Simulation summary

anatase TiO2 with 1 Sc for Ti and 1 Cl for O in 8 formula units, lowest arrangement found, stress-free, space group P1, the ideal anatase cell's axes a ≤ b by PBEsol (remark: the same calculation in PBEsol on the r2SCAN+rVV10 structure missed its lab check; functionals give different space groups) → optical permittivity along a 6.37, optical permittivity along b 6.18, optical permittivity along c 6.03
anatase TiO2 with 1 Sc for Ti and 1 interstitial H in 8 formula units, lowest arrangement found, stress-free, space group Cm, the ideal anatase cell's axes a ≤ b by PBEsol on r²SCAN+rVV10 geometries (remark: this method missed its lab check) → optical permittivity along a 6.47, optical permittivity along b 6.07, optical permittivity along c 5.82
(100) TiO2/SnO2 SL (anatase), 1 and 1 cation planes in turn, stress-free, space group Pmma, the ideal anatase cell's axes by PBEsol (remark: the same calculation in PBEsol on the r2SCAN+rVV10 structure missed its lab check) → optical permittivity along a 5.61, optical permittivity along b 5.13, optical permittivity along c 5.10
CaZrO3 with the perovskite structure, (110) epilayer with 0% biaxial strain, sp. gr. P-1, pseudocubic a ≤ b by PBEsol (remark: the same calculation in PBEsol on the r2SCAN+rVV10 structure missed its lab check) → optical permittivity along a 4.63, optical permittivity along b 4.71, optical permittivity along c 4.71
rutile-phase TiO2 with 1 substitutional Sn on the Ti sublattice per 8-formula-unit supercell, fully strained epitaxial (110) film on RuO2, monoclinic Cm phase, ideal rutile axes, a ≤ b by PBEsol (remark: the same calculation in PBEsol on the r2SCAN+rVV10 structure missed its lab check) → optical permittivity along a 6.89, optical permittivity along b 6.89, optical permittivity along c 7.99
rutile-structured TiO2 with 2 aluminum substituted for titanium and 1 missing oxygen atom per 16 formula units, lowest arrangement found, (110) film at -1% biaxial strain, space group Fmm2, the ideal rutile cell's axes a ≤ b by PBEsol on r²SCAN+rVV10 geometries (remark: this method missed its lab check; the rutile cell can't hold a distortion that may lower it; for one orientation of the dopants) → optical permittivity along a 6.15, optical permittivity along b 6.15, optical permittivity along c 7.56
rutile TiO2 with 1 Ti replaced by Al and 1 by Sb in a supercell of 8 formula units, zero-stress geometry, most favorable configuration found, SG Imm2, directions from the ideal rutile cell, a ≤ b by PBEsol on r²SCAN+rVV10 geometries (remark: this method missed its lab check) → optical permittivity along a 6.22, optical permittivity along b 6.22, optical permittivity along c 7.27
rutile-structured TiO2 with 2 neodymium substituted for titanium and 1 missing oxygen atom per 16 formula units, lowest-energy configuration found, relaxed to zero stress, space group P1, parent rutile axes with a ≤ b by LDA (remark: the same calculation in PBEsol on the r2SCAN+rVV10 structure missed its lab check; the rutile cell is partly reconstructed; the rutile cell can't hold a distortion that may lower it) → optical permittivity along a 6.23, optical permittivity along b 6.30, optical permittivity along c 7.13
perovskite LaScO3, (001) film at -1% biaxial strain, space group P21/m, pseudocubic axes a ≤ b by PBEsol (remark: the same calculation in PBEsol on the r2SCAN+rVV10 structure missed its lab check) → optical permittivity along a 5.14, optical permittivity along b 4.98, optical permittivity along c 5.14
RP-type layered perovskite Ca3Zr2O7, (001) film at 0% biaxial strain, space group Cmc21, the ideal Ruddlesden-Popper cell's axes a ≤ b by PBEsol (remark: the same calculation in PBEsol on the r2SCAN+rVV10 structure missed its lab check) → optical permittivity along a 4.40, optical permittivity along b 4.40, optical permittivity along c 4.29
rutile phase of TiO2, (100) film strained 50% of the way to the lattice of WO2, space group C2, the ideal rutile cell's axes by PBEsol (remark: the same calculation in PBEsol on the r2SCAN+rVV10 structure missed its lab check) → optical permittivity along a 6.86, optical permittivity along b 7.10, optical permittivity along c 8.72
perovskite SrTiO3 with 4 Sr replaced by Ca in a supercell of 8 formula units, one quasi-random cell, (001) film at -2% biaxial strain, space group P42mc, pseudocubic axes a ≤ b by LDA (remark: the same calculation in PBEsol on the r2SCAN+rVV10 structure missed its lab check; for one orientation of the dopants) → optical permittivity along a 5.98, optical permittivity along b 5.98, optical permittivity along c 5.31
perovskite SrTiO3 with 1 Sr replaced by Ba in a supercell of 4 formula units, (111) film at +2% biaxial strain, space group Pm, pseudocubic axes a ≤ b ≤ c by PBEsol on r²SCAN+rVV10 geometries (remark: this method missed its lab check; for one orientation of the dopants) → optical permittivity along a 5.82, optical permittivity along b 5.85, optical permittivity along c 5.85
BaZrO3 with the perovskite structure, (001) film at +2% biaxial strain, space group Fmmm, pseudocubic axes a ≤ b by LDA (remark: the same calculation in PBEsol on the r2SCAN+rVV10 structure missed its lab check; its symmetry isn't settled) → optical permittivity along a 4.96, optical permittivity along b 4.90, optical permittivity along c 4.93
rutile TiO2 with 1 Al_Ti and 1 H_i per 8-f.u. cell, (110) film, -2% biaxial misfit strain, most stable of the configurations tested, P1 phase, ideal rutile frame with a ≤ b by PBEsol (remark: the same calculation in PBEsol on the r2SCAN+rVV10 structure missed its lab check) → optical permittivity along a 6.23, optical permittivity along b 6.31, optical permittivity along c 7.25
rutile-phase TiO2 with 1 substitutional Hf on the Ti sublattice per 8-formula-unit supercell, (101) epilayer on IrO2 with no strain relaxation, P-1 structure, axes of the rutile prototype by LDA (remark: the same calculation in PBEsol on the r2SCAN+rVV10 structure missed its lab check; for one orientation of the dopants) → optical permittivity along a 7.21, optical permittivity along b 6.92, optical permittivity along c 8.20